Calculated properties

## polar dissociation of an isolated F3NO molecule to NF3⁺ and O⁻ by electron impact
r2SCAN-D4//ωB97X-D3(BJ) results
remark: not checked against measurements
thermochemical threshold energy at 0 K: 14.07 eV

## the gas-phase reaction CuO → Cu + O
RPBE//PBE0-D3(BJ) results
remark: not checked against measurements
reaction enthalpy at 298 K: 311.7 kJ/mol

## non-crystalline InGaZnO4 formed by cooling at 3 kelvin per picosecond, O atom (bonded to 3 In and 1 Ga; 3.89 Å from the defect) at interstitial H (charge +1; as a hydroxyl; nearest metals Zn at 2.3 Å, Ga at 2.4 Å, Zn at 2.4 Å, In at 2.6 Å and Zn at 2.7 Å)
HSE06 on r2SCAN geometries results
remark: such values missed their lab check; a learned potential made the glass
quadrupole coupling C_Q of ¹⁷O: -3.18 MHz

## 4H-SiC(0001), with one H on each top Si atom, etch step (*C)3SiH + H2O(g) + H2O(g) → (*C)3Si(OH) + H2(g) + H2O(g) (H2O replacing H, with a second H2O as the proton's relay), 0.98 nm² cell
HSE06-D3(BJ)//r2SCAN+rVV10 results
remark: r2SCAN+rVV10 missed its lab check on barriers; on the hexagonally stacked one of this polytype's two terraces
activation barrier (from the adsorbed state): 1.34 eV
transition-state energy (relative to the separated reactants): 0.86 eV
reverse barrier (from the adsorbed products): 2.00 eV

## monoclinic HfO2, Fe in an interstitial position, charge +1, spin 3/2, about Ci symmetry, nucleus: O with 1 Fe at 2.01 Å and 3 Hf at 2.09 to 2.18 Å, 2.01 Å from the atom with the most spin, mean of 2 alike
DD-PBE0 on HSE06 geometries results
remark: the sign means little, as η is near 1
quadrupole coupling eQVzz/h of ¹⁷O: -1.30 MHz

## one Sb atom on free-standing monolayer 1T-HfS2 with two S vacancies, one in each face and as close as they can be
HSE06+rVV10 on r2SCAN+rVV10 geometries results
remark: not checked against measurements; may not be converged; leaving the opening costs more
barrier to pass through the sheet from where it lands: 2.49 eV

## amorphous Al2O3 with 7.2×10¹⁴ OH/cm², reaction GeCl4 → GeCl3* + Cl*, surface cell area 1.11 nm²
optB88-vdW//r2SCAN+rVV10 results
remark: r2SCAN+rVV10 missed its lab check on barriers; a lower path may exist; one patch of a glass that a learned potential made; the saddle may be that of another motion; the slab has a lower form
transition-state energy (relative to the separated reactants): -0.04 eV

## fluorinated w-ZnO(10-10) (11.9 F/nm²), reaction Zn* + F* + CH3SH(g) → Zn(SCH3)* + HF(g) at a top Zn atom (originally bonded to 4 F and 1 O), 1.34 nm² supercell
r2SCAN+rVV10 results
remark: not checked against measurements; the surface is metastable, as it has a lower form
reaction energy of the ligand's uptake: -0.66 eV

## amorphous SiO2 with 4.1 OH per nm², reaction O-H* + RuO4 → O-RuO3(OH)* at a full inhibitor layer of 1,2,4-triazole (bound by triazole + OH* → C2H2N3* + H2O; 3.4 per nm²), less one molecule per cell,, 1.45 nm² cell, gas at 10 Pa
transition-state theory on optB88-vdW//r2SCAN+rVV10 results
remark: not checked against measurements; one patch of a glass that a learned potential made; the product can fall back, so it assumes a further step that takes 1 s; the slab has a lower form; with estimated vibrations
log10 of the net rate per site in s⁻¹, ignoring competing reactions (150 °C): -20.7
log10 of the net rate per site in s⁻¹, ignoring competing reactions (250 °C): -19.1
log10 of the net rate per site in s⁻¹, ignoring competing reactions (350 °C): -17.9

## wurtzite-structure Zn0.67Mg0.33O with 8.33% cation-site occupancy by aluminum and 4.17% charge-compensating metal-site vacancies, fully relaxed, single Zn26Mg16Al4O48 SQS, single domain
r²SCAN results
remark: the same calculation in r2SCAN+rVV10 missed its lab check
piezoelectric constant d33: 21.6 pm/V
piezoelectric constant d31: -8.8 pm/V
piezoelectric constant d15: -10.2 pm/V
piezoelectric constant d33,f of a clamped film (along c): 10.56 pm/V

## (110)-oriented silicon with hydrogen surface termination outside the reaction site, band of the bend of SiH bonded to three Si (6 modes per cell) at the reacting site after the step SiHCl3(g) → SiHCl2* + Cl* (at two bonded surface atoms (bare Si and bare Si)), 1.3 nm² surface cell
r2SCAN+rVV10 results
remark: not checked against measurements; this method's intensities are noisy on Si and Ge, and weak ones by twofold or more; the product may have lower forms
infrared intensity (per cell, field normal to the surface): 3.6 km/mol

## reaction Ru(dmpd)* + O* → Ru(CH3C(CH2)CHC(CH2)CH2)* + OH* on Ru(10-15), dmpd: 2,4-dimethylpentadienyl
RPBE//rev-vdW-DF2 results
remark: this method puts whole depositions too far uphill
reaction energy (each species adsorbed separately): 0.22 eV

## reaction Ir(acac)(CO)2* + O* → Ir(acac)(CO)* + CO2* on Ir(211), acac: acetylacetonate
optB88-vdW//rev-vdW-DF2 results
remark: the same calculation in rev-vdW-DF2 missed its lab check; only an estimate, as no saddle converged
activation barrier from the separately adsorbed reactants: 1.84 eV

## HfZrO4 (space group Pc), interstitial O, polar orthorhombic phase, Hf and Zr in alternate (001) planes, charge -2, atom: Hf with 8 O at 2.06 to 2.32 Å, 2.1 Å from the defect
HSE06 ΔSCF on r2SCAN geometries results
remark: such values missed their lab check, which had only other elements; the frozen core may make Hf's shifts 10 to 20% too large
core-level Hf 4f binding-energy shift (relative to the perfect crystal): -0.57 eV

## H-transfer step from adsorbed CCHCHCHCHCC to the Mo(110) surface, CCHCHCHCHCC* → CCCHCHCHCC* + H*
harmonic transition-state theory on r2SCAN+rVV10//rev-vdW-DF2 results
remark: the same calculation in rev-vdW-DF2 missed its lab check on barriers
log10 of the forward rate constant in s⁻¹ (200 °C): 4.5
log10 of the forward rate constant in s⁻¹ (300 °C): 6.0
log10 of the forward rate constant in s⁻¹ (400 °C): 7.1
log10 of the backward rate constant in s⁻¹ (300 °C, per site at unit coverages): 2.9

## oxygen interstitial defect in a-In-Ga-O, In/Ga = 2/1, at a site where it rests at charge 0 as a peroxide ion, with O bonded to In at 2.26 Å, In at 2.35 Å, and O bonded to Ga at 1.93 Å, In at 2.21 Å, In at 2.40 Å, Fermi level at the conduction band minimum, against ½O2
HISS results
remark: a learned potential made the glass; not checked against measurements, and a related check on crystals missed; one site in one model
formation energy (charge 0): 1.28 eV

## elementary step AlCl3I* → AlCl2I* + Cl* on the Al-terminated (110) surface of γ-TiAl
rev-vdW-DF2 results
remark: this method puts whole depositions too far uphill
reaction energy (each species adsorbed separately): -0.52 eV

## gas-phase reaction CH3I → CH2I + H
CCSD(T)//PBE0-D3(BJ) results
bond dissociation enthalpy at 298 K: 421.4 kJ/mol

## gaseous ZrF2(OH)2, name: difluorodihydroxozirconium
ωB97X-D3(BJ) results
zero-point energy: 0.783 eV
lowest harmonic wavenumber: 163 cm-1
highest harmonic wavenumber: 4018 cm-1

## gaseous TaF(NH2), name: amidofluorotantalum
binary-encounter-Bethe (BEB) theory on Hartree-Fock orbitals with an ωB97M-V threshold results
remark: not checked against measurements; Hartree-Fock's electronic state may differ from DFT's; a ground state's spin is unsure
total electron-impact ionization cross section at 50 eV: 8.10 Å²
total electron-impact ionization cross section at 70 eV: 8.52 Å²
total electron-impact ionization cross section at 100 eV: 8.34 Å²
total electron-impact ionization cross section at 200 eV: 6.78 Å²
total electron-impact ionization cross section at 500 eV: 4.10 Å²
total electron-impact ionization cross section at 1000 eV: 2.52 Å²

## bare Cu(111) surface, reaction Ru(EtCp)2 → C14H17Ru* + H* (by C-H scission; Ru(EtCp)2 = bis(ethylcyclopentadienyl)ruthenium) at a full inhibitor layer of hexanethiol (bound by HexSH → C6H13S* + ½ H2; 6.1 per nm²), 1.48 nm² slab cell, gas phase at 10 Pa
transition-state theory on optB88-vdW//r2SCAN+rVV10 results
remark: not checked against measurements; a surface atom is drawn up, over an unknown barrier; from a constrained structure, not a true saddle; the final products' energy is unknown; with estimated vibrations
log10 of the net rate per site in s⁻¹, ignoring competing reactions (150 °C): -60.5
log10 of the net rate per site in s⁻¹, ignoring competing reactions (250 °C): -49.0
log10 of the net rate per site in s⁻¹, ignoring competing reactions (350 °C): -41.2

## AlCl3 on the (101) face of fluorinated anatase TiO2 with 5.2 terminal F and 5.2 bridging F per nm², coverage 0.86 × 10¹⁴ cm⁻², molecular state
r2SCAN+rVV10 results
deformation energy of the surface: 0.35 eV
deformation energy of the adsorbate: 0.26 eV
interaction energy of the deformed adsorbate and surface: -1.61 eV
nonlocal dispersion term of the adsorption energy: -0.30 eV
zero-point energy change on adsorption: 0.03 eV
highest harmonic wavenumber of the adsorbate: 585 cm-1

## pristine Rh(111), Se atom (bonded to 3 Rh of the surface) of reacted H2Se (split into Se (on Rh) and 2 × H (on Rh)), θ = 1.01 nm⁻²
r2SCAN ΔSCF on r2SCAN+rVV10 geometries results
remark: not checked against measurements; other products may be lower
core-level Se 3d5/2 binding-energy shift (relative to Se bonded to 2 H in gaseous H2Se, after adding the adsorbate-free surface's work function): -3.31 eV
initial-state part of the Se 3d5/2 shift (relative to Se bonded to 2 H in gaseous H2Se, after adding the adsorbate-free surface's work function): 1.14 eV
final-state (screening) part of the Se 3d5/2 shift (relative to Se bonded to 2 H in gaseous H2Se, after adding the adsorbate-free surface's work function): -4.45 eV

## the aqueous cleavage of the B-O bond of B(OH)2-OSi(OH)3 (a cluster model of borosilicate glass) by acid hydrolysis with H3O⁺, 3 further explicit waters, etchant at 1 mol/L, associative path
ωB97M-V/SMD//B3LYP-D4 results
remark: this method missed its lab check; probably too high, as the hydronium must stay beside the bond
Gibbs energy barrier at 25 °C (largest rise from the reactants or any minimum reached first): 75.5 kJ/mol
log10 of the Eyring rate per bond in s⁻¹ (25 °C, 1 mol/L of etchant): -0.4
log10 of the second-order Eyring rate constant per bond in L mol⁻¹ s⁻¹ (25 °C, dilute limit): -0.4